- LuGaSeS (R3m): r²SCAN calculated Kane energy at the minimum direct band gap 1.47 eV
- In₃SnPS₃ (P3m1): r²SCAN calculated Kane energy at the minimum direct band gap 2.70 eV
- SbSeI (Pnma), gap: HSE06, wavelength: 589, thickness: 100: PBE+D3 calculated Kane energy at the minimum direct band gap 0.80 eV
- Na₂GeS₃ (Pnma), gap: HSE06, wavelength: 589, thickness: 500: r²SCAN calculated Kane energy at the minimum direct band gap 0.02 eV
- Cs2PtCl4F (P4/mmm): r2SCAN+rVV10 calculated Kane energy at the minimum direct band gap 0.00 eV
- ThHf₃O₈ (P-42m): r²SCAN calculated Kane energy at the minimum direct band gap 0.03 eV
- SnSO4 (Pnma): r2SCAN+rVV10 calculated Kane energy at the minimum direct band gap 0.00 eV
- Ca2SnO4 (Pbam), gap: HSE06, wavelength: 589, thickness: 500: r²SCAN calculated Kane energy at the minimum direct band gap 0.00 eV
- MgIn2Te4 (I-42m): r2SCAN+rVV10 calculated Kane energy at the minimum direct band gap 4.25 eV, calculated absorption onset offset E_onset − Eg 0.14 eV
- LiBa2Mg2N3 (P63/mmc), gap: HSE06, wavelength: 589, thickness: 50: r²SCAN calculated Kane energy at the minimum direct band gap 0.00 eV
- Sr₄SbBr₅ (Immm): r2SCAN+rVV10 calculated Kane energy at the minimum direct band gap 1.50 eV
- KPO₃ (P2₁/c), gap: HSE06, wavelength: 589, thickness: 500: r²SCAN calculated Kane energy at the minimum direct band gap 0.00 eV
- Cs₂SiAs₂ (Ibam): r2SCAN+rVV10 calculated Kane energy at the minimum direct band gap 1.38 eV
- tetragonal CsAuBr3 perovskite (I4/mmm): r2SCAN+rVV10 calculated Kane energy at the minimum direct band gap 3.35 eV
- Na₄BaAs₂ (R-3m): r2SCAN+rVV10 calculated Kane energy at the minimum direct band gap 7.61 eV, calculated absorption onset offset E_onset − Eg 0.06 eV
- KBrCl4 (I4/mcm): r2SCAN+rVV10 calculated Kane energy at the minimum direct band gap 0.00 eV
- K2NaInP2 (Ibam): r2SCAN+rVV10 calculated Kane energy at the minimum direct band gap 2.28 eV, calculated absorption onset offset E_onset − Eg 0.16 eV
- Na₃Hg₆Sn₄F₂₃ (Cm): r²SCAN calculated Kane energy at the minimum direct band gap 1.56 eV
- K₄SeS (P4/mmm): r²SCAN calculated Kane energy at the minimum direct band gap 0.20 eV
- LiBaP (P-6m2): r²SCAN calculated Kane energy at the minimum direct band gap 2.95 eV
- HfTi₂O₃N₂ (Cmcm): r²SCAN calculated Kane energy at the minimum direct band gap 1.43 eV
- K₃Hg₆Sn₄F₂₃ (C2/m): r²SCAN calculated Kane energy at the minimum direct band gap 2.05 eV
- RbSn₂F₅ (Fmm2): r2SCAN+rVV10 calculated Kane energy at the minimum direct band gap 3.65 eV
- GaSCl (Pnnm): r2SCAN+D4 calculated Kane energy at the minimum direct band gap 0.00 eV
- Li3VS4 (I-42m): r2SCAN+rVV10 calculated Kane energy at the minimum direct band gap 0.17 eV
- Cs₂SnI₆ double perovskite: r2SCAN+rVV10 calculated Kane energy at the minimum direct band gap 0.00 eV, calculated absorption onset offset E_onset − Eg 0.51 eV
- HgSnF₆ (R-3): r²SCAN calculated Kane energy at the minimum direct band gap 0.00 eV
- In3AlF6 (Pnnm): r²SCAN calculated Kane energy at the minimum direct band gap 0.00 eV
- NbSbO₄ (Pnna): r²SCAN calculated Kane energy at the minimum direct band gap 0.01 eV
- B₄P₄N₄Se₃ (C2/m): r²SCAN calculated Kane energy at the minimum direct band gap 0.00 eV
- NaMgN (P4/nmm): r2SCAN+rVV10 calculated Kane energy at the minimum direct band gap 4.91 eV, calculated absorption onset offset E_onset − Eg 0.07 eV
- SrCaSi (Pnma): r²SCAN calculated Kane energy at the minimum direct band gap 2.04 eV, calculated absorption onset offset E_onset − Eg 0.05 eV